Simulation summary

Formula & Space group & Case & experiment & Method & Remark & Result \\
\hline
Hf2 La1 Na1 O6 & I$\bar{4}$2m, No. 121 & (110) plane strained biaxially by +2% & - & DFT-PBE & - & hole effective mass m$_h$* harmonically averaged over directions 1.322 m0; E(ε) − E(0) 11.11 meV per atom; avg. in-plane stress (+ = tension) 6.548 GPa \\
double perovskite Cs2AgInF6 & Fm-3m & -3% uniaxial strain along [001] & - & DFT-PBEsol & - & hole effective mass m$_h$* harmonically averaged over directions 1.810 m0; E(ε) − E(0) 2.935 meV per atom; uniaxial stress σ (positive in tension) -1.491 GPa \\
Ga2 Ge1 S7 Sb2 & P3m1, No. 156 & - & - & rVV10 & - & hole effective mass m$_h$* harmonically averaged over directions 0.575 m0 \\
Hf2 N8 Sn3 Zr1 & P1, No. 1 & - & - & DFT-PBEsol & doubtful & hole effective mass m$_h$* harmonically averaged over directions 2.949 m0 \\
Na4 O3 Sn1 & Cc, No. 9 & - & - & DFT (r2SCAN) & - & hole effective mass m$_h$* harmonically averaged over directions 1.946 m0 \\
Fe1 O3 Sb1 & R3m, No. 160 & [0001] axis strained by +1.5%, remaining dimensions unchanged & - & r²SCAN+rVV10 & - & hole effective mass m$_h$* harmonically averaged over directions 1.409 m0; maximum site-projected spin moment 3.980 Bohr magnetons \\
Mo1 S4 W1 & - & ultrathin sheet, biaxial strain ε$_∥$ = -1.5% & - & GFN1-xTB (tight binding) & - & hole effective mass m$_h$* harmonically averaged over directions 0.829 m0; E(ε) − E(0) 5.352 meV per atom; average in-plane stress (tensile positive) -1.952 N/m \\
O4 Si1 Sn1 & Pmn2$_1$, No. 31 & (001) biaxial strain, ε$_∥$ = +1%, ε$_⊥$ = 0 & - & vdW-DF-C09 & - & hole effective mass m$_h$* harmonically averaged over directions 1.942 m0; E(ε) − E(0) 3.287 meV per atom; avg. in-plane stress (+ = tension) 5.032 GPa \\
Mg1 Se2 Zn1 & Cm, No. 8 & - & - & DFT-PBEsol & - & hole effective mass m$_h$* harmonically averaged over directions 0.365 m0 \\
Al1 F4 Tl1 & I4/mcm, No. 140 & (110) plane strained biaxially by +1.5% & - & DFT-PBE & - & hole effective mass m$_h$* harmonically averaged over directions 1.299 m0 \\
WMo3S6Se2 & Cm & at 4 GPa & - & PBE+D3(BJ) & - & hole effective mass m$_h$* harmonically averaged over directions 0.647 m0 \\
K2AgBi & Cmcm & +1.5% uniaxial strain along [100] & - & GLLB-SC & doubtful & hole effective mass m$_h$* harmonically averaged over directions 1.708 m0 \\
Al1 Cu2 Ga1 O4 & C2/m, No. 12 & - & - & PBE+U & doubtful & hole effective mass m$_h$* harmonically averaged over directions 2.610 m0 \\
Cd1 P2 Sr2 & Ibam, No. 72 & with the lattice vectors of Sr$_2$ZnP$_2$ & - & mBJ & - & hole effective mass m$_h$* harmonically averaged over directions 0.472 m0 \\
Ge1 Si2 & C2/c, No. 15 & - & - & DFT-PBEsol & - & hole effective mass m$_h$* harmonically averaged over directions 0.196 m0 \\
8H-SiC & - & uniaxial strain ε = -0.75% along [11$\bar{2}$0] & unstrained SiC (α, hexagonal, P63mc): hole mass 1 m_e & DFT (r2SCAN) & - & hole effective mass m$_h$* harmonically averaged over directions 0.653 m0 \\
Ge1 Si3 & Cm, No. 8 & uniaxial strain ε = -1% along [001] & - & RPBE & - & hole effective mass m$_h$* harmonically averaged over directions 0.269 m0 \\
Hf1 O4 Si1 & P$\bar{4}$m2, No. 115 & - & - & DFT-PBE & - & hole effective mass m$_h$* harmonically averaged over directions 3.810 m0 \\
O3-NaCoO$_2$ & - & - & - & LDA (VWN) & - & hole effective mass m$_h$* harmonically averaged over directions 4.485 m0 \\
Pb2GaNbO6 & P4/mmm & +0.5% biaxial strain in the (100) plane & - & DFT-PBEsol & - & hole effective mass m$_h$* harmonically averaged over directions 0.468 m0; E(ε) − E(0) 0.520 meV per atom; avg. in-plane stress (+ = tension) 1.631 GPa \\
Mo3 S8 W1 & Pmm2, No. 25 & (010) plane strained biaxially by +2% & - & PBE+D3(BJ) & - & hole effective mass m$_h$* harmonically averaged over directions 0.622 m0; E(ε) − E(0) 11.41 meV per atom; avg. in-plane stress (+ = tension) 5.331 GPa \\
Li4GeCO6 & C2 & at 16 GPa & - & DFT-PBEsol & - & hole effective mass m$_h$* harmonically averaged over directions 1.536 m0 \\
Al1 Ga4 P5 & Imm2, No. 44 & (001) plane strained biaxially by -3.6% & - & DFT-PBE & - & hole effective mass m$_h$* harmonically averaged over directions 0.237 m0; E(ε) − E(0) 24.55 meV per atom; avg. in-plane stress (+ = tension) -5.377 GPa \\
Al1 Ga1 In1 P3 & P3m1, No. 156 & - & - & RPBE & - & hole effective mass m$_h$* harmonically averaged over directions 0.252 m0; Voigt–Reuss–Hill shear modulus 40.29 GPa; polycrystalline Young's modulus (Hill) 100.7 GPa; elastic stiffness coefficient c$_{11}$ 126.1 GPa; elastic stiffness coefficient c$_{12}$ 39.22 GPa \\